Calculated properties

formula, case, theory, remark, effective correlation energy U (charge +1) [eV]
"C_i near the SiO2/4H-SiC interface, polar (0001) and (000-1) faces", "SiO2/4H-SiC interface #2 (C-face, (000-1)), 4.5 Å on the amorphous SiO2 side, neighbours 1 O + 1 Si for q = +2 and 1 O + 2 Si for q = -2", DFT (r2SCAN), one site in one model; includes a wider rearrangement of the stack; not converged with the cell's size; the same calculation in HSE06 missed its lab check, 0.75